With DFT-PBEsol, we obtain for Sc5TiIn6 (Immm) an incompressibility of 77 GPa.